DFT results

Formula; Symmetry; Case; Theory; Result
rutile TaO₂; P4₂/mnm; -; TPSS; density of states N(E) averaged over approximately E_F ± 0.2 eV 0.377 states/eV per atom
SrB₂PtO₆; R3̄; -1.2% isotropic strain within the (0001) plane; HSE06; calculated energy gap 4.16 eV
ZrSnPt2Se8; P1; -1% biaxial strain in the (001) plane; rev-vdW-DF2; V/N 23.4 Å3/atom
Mo6Ni7; R-3m; +3% uniaxial strain along [1-100]; PBEsol; V/N 12.6 Å3/atom